Calculated properties

zinc-blende GaAs (space group F-43m), (110) surface, 6.1 Å film by DFT-r2SCAN => ionization energy 5.26 eV; vs experiment: ionisation energy 5.5 eV (zinc blende, single crystal, (110) face, cleaved in UHV)
orthorhombic calcium titanate, (001) surface plane, 10.7 Å thick film by DFT-r2SCAN => ionization energy 6.44 eV